Computed values

Crystal & Symmetry & Functional & Result \\
\hline
Sb$_3$GaSe$_3$STe$_2$ & No. 8 & r2SCAN+D3(BJ) & atomic volume 28.3 A^3/atom \\
SnPbSSe & No. 10 & HSE06 & formation energy -0.46 eV/atom \\